First-principles data

When UCo4B (P6/mmm, No. 191) is calculated with OFR2 (remark: doubtful), the density of states within about 0.4 eV of the Fermi level is 1.037 states/eV per atom, the spin polarisation near the Fermi level is -37.91 % and the largest spin moment on one atom is 1.744 μB.
We ran HISS on NiHg4 (Im-3m) and found that its density of states within about 0.4 eV of the Fermi level is 0.225 states/eV per atom.
We ran DFT (r2SCAN) on P_Si (site 2 of 6) in GeSi3C3Sn (P3m1, No. 156) (P doping level: 5.56%) and found that its density of states within about 0.4 eV of the Fermi level is 0.121 states/eV per atom.
When Y2CuAs2 (P63/mmc, No. 194) is calculated with AM05, the density of states within about 0.4 eV of the Fermi level is 0.317 states/eV per atom.
We ran DFT (r2SCAN) on Mo substituting for Al (site 3 of 3) in WAl5 (P6322) (1 in 30) and found that its density of states within about 0.4 eV of the Fermi level is 0.268 states/eV per atom.
We ran hybrid DFT (HSE06) on neutral v_Se (site 2 of 2) in Cu5AsSe6 (C2/m, No. 12) (36-atom simulation cell) and found that its density of states within about 0.4 eV of the Fermi level is 0.358 states/eV per atom.
We ran DFT-PBEsol on neutral v_Ti (site 2 of 2) in Ti4InN2S (P-6m2, No. 187) (32-atom simulation cell) and found that its density of states within about 0.4 eV of the Fermi level is 0.465 states/eV per atom.
We ran r2SCAN+SOC on Se_S (next to 3 W) in a sheet of TaW2SnS8 (on 1 of 32 sublattice sites) and found that its density of states within about 0.4 eV of the Fermi level is 0.267 states/eV per atom.
When Ga_Si in Fe2Al3Si (Fd-3m, No. 227) (on 1 of 4 sublattice sites) is calculated with DFT (LDA), the density of states within about 0.4 eV of the Fermi level is 0.603 states/eV per atom.
When a neutral Ge-on-Si antisite (site 8 of 8) in Si2CGe (Cm) (48-atom cell) is calculated with r2SCAN+SOC, the density of states within about 0.4 eV of the Fermi level is 0.147 states/eV per atom.
We ran vdW-DF-cx on MnAl (Pm-3m, No. 221) and found that its density of states within about 0.4 eV of the Fermi level is 1.002 states/eV per atom, its spin polarisation near the Fermi level is -76.56 % and its largest spin moment on one atom is 1.813 μB. Experiment gives MnAl (τ, P4/mmm) an ordered moment of 1.94 μB (for Mn).
We ran DFT (LDA) on neutral Va_Nb (site 2 of 2) in TaNb2VN4 (P3m1, No. 156) (32-atom simulation cell) and found that its density of states within about 0.4 eV of the Fermi level is 0.283 states/eV per atom.